Simulation summary

crystal	space group	theory	calculated direct gap E$_g$^dir [eV]	calculated electronic band gap E$_g$ with SOC included [eV]
monoclinic CuInZrS$_3$	P2$_1$/m, monoclinic	HSE06	1.09	1.04